Computed values

Compound & Symmetry & Method & Result \\
\hline
MgZrZn & #107 & DFT (r2SCAN) & free-carrier plasma frequency 4.14 eV; Fermi-surface rms average of v$_F$ 4.86 ×10⁵ m/s; λ × ρ$_0$ 15.1 ×10⁻¹⁶ Ω m²; min. plasma freq. 2.26 eV; ω$_p$,max 4.81 eV; ρλ along the most favorable axis 11.3 ×10⁻¹⁶ Ω m² \\
NaBaMoN$_3$ & #15 & DFT (r2SCAN) & electron effective mass m$_n$* (density of states) 4.3 m_0; conduction-band effective DOS at 300 K 2.3e+20 per cm³; gap to the next-higher conduction band 0.43 eV; m$_h$* 1.4 m_0; valence-band density-of-states effective mass 2.0 m_0; VB effective density of states at 300 K 6.9e+19 per cm³ \\
Na$_4$CoCr$_3$O$_8$ & #12 & r2SCAN+U & calculated band-gap energy 1.88 eV \\
Ba$_2$ZnSe$_2$F$_2$ & #115 & hybrid DFT (HSE06) & calculated band-gap energy 2.81 eV \\
CaMn$_2$SbO$_4$ & #15 & r2SCAN+U & Mn 3d PDOS per atom integrated over occupied states 5.2; band center ε_3d − E$_F$ of occupied Mn states -4.36 eV; Sb 5s PDOS per atom integrated over occupied states 1.7; band center ε_5s − E$_F$ of occupied Sb states -8.61 eV; Sb 5p PDOS per atom integrated over occupied states 2.1; band center ε_5p − E$_F$ of occupied Sb states -4.73 eV \\
MnPd$_5$ & #189 & DFT (r2SCAN) & calculated band-gap energy 0.00 eV \\
AcCu$_2$GaS$_4$ & #23 & DFT (r2SCAN) & shortest Cu–S distance 2.21 Å; shortest Ga–S distance 2.28 Å; shortest Ac–S distance 3.13 Å \\
Ag$_2$BiAsS$_4$ & #74 & hybrid DFT (HSE06) & calculated smallest direct band-gap energy E$_g$,dir 1.57 eV; bandgap calculated with spin–orbit coupling (SOC) 0.57 eV; calculated direct gap E$_g$,dir with spin-orbit coupling included 1.51 eV \\
Hf$_9$InSn$_2$ & #123 & DFT (r2SCAN) & Hf 5d PDOS per atom integrated over occupied states 3.1; band center ε_5d − E$_F$ of occupied Hf states -1.73 eV; In 5s PDOS per atom integrated over occupied states 1.0; band center ε_5s − E$_F$ of occupied In states -6.59 eV; In 5p PDOS per atom integrated over occupied states 2.5; band center ε_5p − E$_F$ of occupied In states -2.76 eV \\
BaAg$_2$SiF$_8$ & #10 & DFT (r2SCAN) & electron effective mass m$_n$* (density of states) 0.60 m_0; conduction-band effective DOS at 300 K 1.2e+19 per cm³; gap to the next-higher conduction band 2.35 eV; m$_h$* 11 m_0; valence-band density-of-states effective mass 11 m_0; VB effective density of states at 300 K 9.7e+20 per cm³ \\
SmZnSn & #194 & DFT (r2SCAN) & Sm 5d PDOS per atom integrated over occupied states 2.4; band center ε_5d − E$_F$ of occupied Sm states -2.36 eV; Zn 3d PDOS per atom integrated over occupied states 9.9; band center ε_3d − E$_F$ of occupied Zn states -7.79 eV; Sn 5s PDOS per atom integrated over occupied states 1.4; band center ε_5s − E$_F$ of occupied Sn states -7.88 eV \\
Sr$_4$HfZr$_3$O$_{12}$ & #2 & hybrid DFT (HSE06) & calculated band-gap energy 5.40 eV \\